sodium azide (space group Pmmn) by HSE06 → magnetic moment 0.00 μB per atom
Ba2O9P2Te (space group P-1) by the Bethe-Salpeter equation (on r2SCAN's bands, from G0W0's gap) → calculated excitation energy of the lowest bright exciton (using the G0W0 quasiparticle gap) 5.44 eV
AsO3Sb (space group Pna2_1) by r2SCAN+rVV10 → magnetic moment 0.00 μB per atom
thallium titanium oxide (Tl4TiO4) (space group I4_1/a) by r2SCAN → density 6.85 g cm⁻³, energy relative to competing phases 46 meV per atom, cohesive energy E_c 4.27 eV per atom
intermetallic Y5Ru3 (space group P6_3/mcm) by r2SCAN → density 6.70 g cm⁻³, energy relative to competing phases 36 meV per atom, cohesive energy E_c 5.23 eV per atom, total density of states (TDOS) at E_F 0.66 per eV per atom
BrIn3O (space group R3m), gap: own, wavelength: 589, thickness: 500 by r2SCAN → calculated absorption onset relative to the band gap 0.03 eV, calculated Kane parameter E_p for the transition across the lowest direct bandgap 0.61 eV, variation of the optical absorption onset with polarisation 0.38 eV, α at λ = 589 nm 18.50 per μm, maximum theoretical power conversion efficiency (PCE) of a solar absorber layer 500 nm thick 31.8 %
lithium yttrium selenide (LiYSe2) (space group P3m1) by r2SCAN+rVV10 with independent particles and HSE06's gap, where absorption reaches 1 per μm (remark: by direct transitions alone, 2.24 eV above the indirect gap) → photon energy at which the absorption coefficient reaches 1 μm⁻¹ 3.31 eV
radium iridium hydride (Ra2IrH4) (space group P4_2/mnm) by r2SCAN → density 7.68 g cm⁻³, energy relative to competing phases 38 meV per atom, cohesive energy E_c 3.31 eV per atom, total density of states (TDOS) at E_F 0.16 per eV per atom
intermetallic NbPdPt (space group Imm2) by r2SCAN → magnetic moment 0.00 μB per atom
CaGeP2S6 (space group Pc) by r2SCAN+rVV10 → lowest zone-centre optical mode frequency 57 cm-1, max. Gamma-point phonon frequency (incl. LO/TO splitting) 638 cm-1, average frequency of the IR-active modes 99 cm-1
sodium silver oxide (NaAgO) (space group Cmme) by r2SCAN → highest hole effective mass in any crystal direction 2.993 m_0, minimum direct VB1–VB2 splitting near the VBM 0.93 eV
thallium niobium telluride (Tl3NbTe4) (space group I-43m) by r2SCAN → ΔE_f -0.42 eV per atom
cesium dichlorobromide (space group R-3m) by r2SCAN, of the electrons alone, at long wavelengths → linear birefringence 0.576, refr. index 1.819
gallium thorium nitride (GaThN) (space group Cmcm), wavelength: 1064, thickness: 10 by r2SCAN, for the best-conducting or the mean polarisation → lowest plasmon excitation energy (polarization-averaged or polarized along the best-conducting direction) 1.82 eV
yttrium beryllium silicide (YBeSi3) (space group I4mm) by r2SCAN → ΔE_f -0.13 eV per atom
Au2BrCl (space group Cmm2) by r2SCAN+rVV10 → density 8.13 g cm⁻³, energy relative to competing phases 19 meV per atom, cohesive energy E_c 2.80 eV per atom